DFT results

Within rev-vdW-DF2, CH3CH(CH3)OH adsorbed on Rh(111) precovered with 3.0 PF3 per nm² (1.01 nm² cell) is found to have a minimum adsorbate–surface O–Rh distance of 2.22 Å, an intra-adsorbate C–C bond length of 1.51 Å and a C–O bond length in the adsorbate of 1.48 Å.